Simulation summary

We ran GGA-PBEsol on the (100) surface of NiIn3 in P42/mnm (16.9 Å film) and found that its E_vac − EF is 4.24 eV.
When the (110) surface of V2WFe in Fm-3m (6.2 Å film) is calculated with r²SCAN (remark: doubtful), the net magnetic moment μ is 0.10 μ_B/atom.
When Cu₃Ag₆Pd₃Sn₄ in Cm, monoclinic is calculated with r²SCAN, the average DOS within approximately ±0.4 eV of the Fermi level is 0.322 states/eV per atom and the ΔE_mix vs. Pmm2 Cu₃Ag₃Sn₂ and Pmm2 Ag₃Pd₃Sn₂ is -14.46 meV atom⁻¹.
When KReF6 in R-3m is calculated with r²SCAN, the net magnetic moment μ is 0.25 μ_B/atom.
We ran GGA-PBEsol on the (101) surface plane of NbMo₄ in I4/m, tetragonal (8.6 Å slab) and found that its average DOS within approximately ±0.2 eV of the Fermi level is 0.805 states/eV per atom.
When a (100)-oriented film of CrP₂ (≈7 Å thick, Cr → W substitution at the outermost Cr sites) is calculated with BEEF-vdW, the average DOS within approximately ±0.2 eV of the Fermi level is 0.550 states/eV per atom.
We ran r²SCAN on a neutral Ba vacancy (12-fold site) in Ba2CuTeO6 in C2/m (40-atom cell) and found that its average outward breathing displacement of the defect's nearest neighbours is 0.072 Å and its maximum atomic displacement in the host lattice is 0.576 Å.
We ran PET-OMat-S+D3(BJ) (machine-learned potential) on TiS₂I₂ in C2/m, monoclinic and found that its volume per atom is 27.2 Å³/atom.
When ZnTiO₃ in P1̄, triclinic is calculated with GGA-PBEsol, the enthalpy of formation is -2.35 eV/atom. In experiments on ZnTiO3 (R-3), the formation enthalpy is -309.1 kcal/mol (298 K).
When a gallium dopant on a silicon site (Ga_{Si}) in Sr₂SiO₄ in Fddd, orthorhombic (substituted fraction x = 1/6) is calculated with r²SCAN, the total spin magnetic moment of the cell is 1 μ_B and the largest on-site spin moment is 0.135 μ_B.
When Sc₈C₃O in R3̄m, rhombohedral is calculated with r²SCAN, the cell parameter a is 6.584 Å and the lattice constant c is 16.28 Å.
When Sr₂ScPd₇P₃ in I4̄m2, tetragonal is calculated with r²SCAN, the average DOS within approximately ±0.4 eV of the Fermi level is 0.389 states/eV per atom.
When Te substituting for As (7-fold site) in CaAs2 in Pnma (1 in 16) is calculated with GGA-PBEsol, the substitution energy is 0.32 eV.
We ran MACE-MPA-0 (machine-learned potential) on LaSc₅Zn₄ in P4/mmm, tetragonal and found that its bulk modulus K is 47 GPa.
We ran TASK on CsAuO in I4/mmm, tetragonal and found that its calculated energy gap is 2.36 eV.
When the (100) surface of LaPdAgSn2 in P4/nmm (6.8 Å film) is calculated with HISS, the calculated energy gap is 0.00 eV.
We ran LDA on Sn₂CdTe₃ in Fmmm, orthorhombic and found that its volume per atom is 29.0 Å³/atom.
We ran LDA (VWN) on a lithium dopant on a titanium site (Li_{Ti}) in C54 TiSi₂ in Fddd, orthorhombic (with 25% lithium) and found that its average DOS within approximately ±0.4 eV of the Fermi level is 0.387 states/eV per atom.
When the (010) surface plane of Li₅NBr₂ in Immm, orthorhombic (9.0 Å slab) is calculated with HISS, the ionization potential (IP) is 3.72 eV.
When O substituting for Cl (site 2 of 3) in MoSCl3 in P-1 (1 in 24) is calculated with r2SCAN+rVV10, the total spin magnetic moment of the cell is 7 μ_B and the largest on-site spin moment is 0.764 μ_B.
When a neutral Ba vacancy in BaPtP2 in P2/m (32-atom cell, from the pure elements) is calculated with GGA-PBEsol, the formation energy is 3.42 eV.
We ran PET-OMat-S (machine-learned potential) on Li substituting for Cu in Cu3AsS4 in P-43m (1 in 12) and found that its substitution energy is -1.52 eV.
When the (111) surface plane of EuPd₃ in Pm3̄m, cubic (9.5 Å slab) is calculated with HSE, the calculated energy gap is 0.00 eV.
We ran GGA-PBEsol on the (101̄0) surface plane of UCoAl in P6̄2m, hexagonal (11.2 Å slab) and found that its E_vac − EF is 3.21 eV.